ordered In0.5Al0.5P0.75Sb0.25 (R3m, #160), +2% biaxial strain in the (11-20) plane
functional: GW (G₀W₀@r2SCAN)
calculated band gap: 0.98 eV

BaMoBiO6 (P312, #149)
functional: DFT (PBEsol)
formation energy: -1.93 eV per atom